{"formula": "GeKTl", "sg": "P-6m2", "xc": "HSE06", "density of states within about 0.2 eV of the Fermi level [states/eV per atom]": 0.067}
{"formula": "Cu2Sc3Zn", "sg": "P4/mmm", "case": "[110] axis strained uniaxially by +1%", "xc": "LDA", "remark": "without LO-TO splitting", "top optical phonon [cm-1]": 242}
{"formula": "In4AlP4As", "sg": "Imm2", "xc": "r2SCAN", "density [g/cm³]": 4.531, "mean distance to the nearest neighbour [Å]": 2.517, "lattice constant a [Å]": 4.139, "lattice constant b [Å]": 4.139, "lattice constant c [Å]": 29.31, "mean distance from the As site to its 4 nearest neighbours [Å]": 2.609}
{"formula": "AcHgIO6", "sg": "P312", "case": "under biaxial strain of +1.5% in the (0001) plane", "xc": "r2SCAN", "energy relative to the unstrained cell [meV/atom]": 4.609, "mean in-plane stress, positive in tension [GPa]": 3.128}
{"formula": "AsAu2O8P", "sg": "C2", "case": "[010] axis strained uniaxially by +3.6%", "xc": "PBEsol", "static permittivity": 6.0}
{"formula": "AlS3TeTlZn", "sg": "P1", "xc": "PBEsol", "mean electron mass [m_e]": 0.16}
{"formula": "La6Sb3Se2S", "sg": "C2/m", "xc": "r2SCAN+D3(BJ)", "energy of formation [eV/atom]": -1.92}
{"formula": "Ca3FeCu2O6", "sg": "C2/m", "xc": "PET-OMat-S (machine-learned potential)", "volume [Å³/atom]": 12.2}
{"formula": "Au3Se4Ta", "sg": "P-43m", "xc": "PET-MAD-S 1.6 (machine-learned potential)", "energy of formation [eV/atom]": -0.38}
{"formula": "C2Mo2NbTi", "sg": "Pm", "xc": "PBEsol", "bulk modulus [GPa]": 240}
{"formula": "BaGa2InZn", "sg": "Imm2", "xc": "MACE-MPA-0 (machine-learned potential)", "energy of formation [eV/atom]": -0.38}
{"formula": "Al2BaMoO9Sr2", "sg": "P-3m1", "xc": "r2SCAN+D3(BJ)-ATM", "energy of formation [eV/atom]": -3.07}
{"formula": "geikielite (MgO3Ti)", "sg": "R-3", "experiment": "formation enthalpy = -1573.6 kJ/mol", "xc": "HSE06", "energy of formation [eV/atom]": -3.15}
{"formula": "FIrS", "sg": "P3m1", "xc": "LDA", "remark": "without LO-TO splitting", "top optical phonon [cm-1]": 480}
{"formula": "MoO6W", "sg": "R3m", "case": "uniaxial ε_[0001] = +2%, ε_⊥ = 0", "xc": "AM05", "energy relative to the unstrained cell [meV/atom]": 2.850, "uniaxial stress, positive in tension [GPa]": 3.861}
{"formula": "L21 Co2GaMn", "case": "under biaxial strain of -2% in the (111) plane", "experiment": "unstrained Co2GaMn (Fm-3m): saturation moment per atom = 1.02 μB", "xc": "r2SCAN", "net moment [μB/atom]": 1.07}